Crystal & Symmetry & Case & Functional & Remark & net spin within the atom's Voronoi cell [electrons] \\
\hline
4H-silicon carbide & - & ruthenium on the silicon site, 4H polytype, charge +1, spin 1/2, on the hexagonal site of Si, about C1 symmetry, nucleus: Si with 4 C at 1.87 to 1.92 Å, 3.1 Å from the atom with the most spin & DD-PBE0 on HSE06 geometries & sensitive to the k-mesh & 0.018 \\
monoclinic HfO2 & P21/c & Sn on Hf's site next to W on Hf's site, charge -2, spin 1, about C1 symmetry, nucleus: Sn with 4 O at 2.16 to 2.47 Å, part of the defect, 3.25 Å from the atom with the most spin & r2SCAN on HSE06 geometries & - & 0.003 \\